Calculated properties

Formula & Space group & Functional & Result \\
\hline
Au4GaBi5 & C2/m, #12 & r²SCAN+rVV10 & Au 5d PDOS at E_F (states/eV/Au atom) 0.083; Ga 4s PDOS at E_F (states/eV/Ga atom) 0.10; Ga 4p PDOS at E_F (states/eV/Ga atom) 0.31; Bi 6s PDOS at E_F (states/eV/Bi atom) 0.022; Bi 6p PDOS at E_F (states/eV/Bi atom) 0.54 \\
Rh3ZnGa2 & P-3m1, #164 & DFT (r2SCAN) & Rh 4d PDOS at E_F (states/eV/Rh atom) 0.33; Zn 3d PDOS at E_F (states/eV/Zn atom) 0.009; Ga 4s PDOS at E_F (states/eV/Ga atom) 0.016; Ga 4p PDOS at E_F (states/eV/Ga atom) 0.084 \\
Ba3AgSb2O9 & P-3m1 & DFT (r2SCAN) & Ag 4d PDOS at E_F (states/eV/Ag atom) 0.50; Ba 5d PDOS at E_F (states/eV/Ba atom) 0.002; Sb 5s PDOS at E_F (states/eV/Sb atom) 0.010; Sb 5p PDOS at E_F (states/eV/Sb atom) 0.012; O 2p PDOS at E_F (states/eV/O atom) 0.062 \\
SrN2 & C2/c, #15 & DFT (r2SCAN) & Sr 4d PDOS at E_F (states/eV/Sr atom) 0.078; N 2p PDOS at E_F (states/eV/N atom) 0.18 \\